| crystal | symmetry | case | functional | remark | refractive index at 589 nm, if that lies below the direct gap | birefringence at 589 nm, if that lies below the direct gap |
|---|---|---|---|---|---|---|
| Hf2TiNb3O9N3 | P21 | gap: HSE06, wavelength: 589, thickness: 500 | r2SCAN with independent particles and HSE06's gap, at 589 nm | - | 2.62 | 0.148 |
| NaN5 | C2/c | gap: HSE06, wavelength: 589, thickness: 500 | r2SCAN+rVV10 with independent particles and HSE06's gap, at 589 nm | - | 1.57 | 0.285 |
| Sc2WO6 | P2/c | gap: HSE06, wavelength: 589, thickness: 500 | r2SCAN with independent particles and HSE06's gap, at 589 nm | - | 2.28 | 0.104 |
| HfO2 | Pnma | gap: HSE06, wavelength: 589, thickness: 500 | r2SCAN with independent particles and HSE06's gap, at 589 nm | - | 1.95 | 0.171 |
| La2Ti3O9 | P21/m | gap: own, wavelength: 589, thickness: 500 | r2SCAN with independent particles and r2SCANh's gap, at 589 nm | - | 2.38 | 0.095 |
| RbErMgBr6 | P312 | gap: HSE06, wavelength: 589, thickness: 500 | r2SCAN+rVV10 with independent particles and HSE06's gap, at 589 nm | 4f levels left out | 1.74 | 0.011 |
| Ba3Nb5O14N | Pc | gap: own, wavelength: 589, thickness: 500 | r2SCAN with independent particles and r2SCANh's gap, at 589 nm | - | 2.33 | 0.082 |
| Ca9Hg11O20 | P-1 | gap: HSE06, wavelength: 589, thickness: 500 | r2SCAN with independent particles and HSE06's gap, at 589 nm | - | 1.85 | 0.150 |
| MnFe2TiO6 | R3 | gap: HSE06, wavelength: 589, thickness: 30 | r2SCAN+U with independent particles and HSE06's gap, at 589 nm | - | 3.03 | 0.133 |
| NaB3Se5 | Pna21 | gap: HSE06, wavelength: 589, thickness: 500 | r2SCAN with independent particles and HSE06's gap, at 589 nm | - | 2.40 | 0.249 |
| La3Ge6N11 | P4bm | gap: HSE06, wavelength: 589, thickness: 500 | r2SCAN with independent particles and HSE06's gap, at 589 nm | - | 2.34 | 0.045 |
| Sr2ZrTi(BO3)4 | P-1 | gap: HSE06, wavelength: 589, thickness: 500 | r2SCAN with independent particles and HSE06's gap, at 589 nm | - | 1.84 | 0.100 |
| LuBO3 (lutetium borate) | P-62c | gap: HSE06, wavelength: 589, thickness: 500 | r2SCAN with independent particles and HSE06's gap, at 589 nm | - | 1.75 | 0.014 |
| Bi2Ti2O7 | P31 | gap: own, wavelength: 589, thickness: 500 | r2SCAN with independent particles and r2SCANh's gap, at 589 nm | - | 2.56 | 0.002 |
| LiPdCrO4 | P4122 | gap: HSE06, wavelength: 589, thickness: 200 | r2SCAN+U with independent particles and HSE06's gap, at 589 nm | - | 2.57 | 0.054 |
| Zn2TiGeN4 | Pc | gap: HSE06, wavelength: 589, thickness: 500 | r2SCAN with independent particles and HSE06's gap, at 589 nm | - | 2.50 | 0.048 |
| Zn2Ti3O8 | P-1 | gap: G0W0, wavelength: 589, thickness: 500 | r2SCAN with independent particles and G0W0's gap, at 589 nm | - | 2.21 | 0.221 |
| LiBO2 | R-3m | gap: HSE06, wavelength: 589, thickness: 500 | r2SCAN with independent particles and HSE06's gap, at 589 nm | - | 1.59 | 0.270 |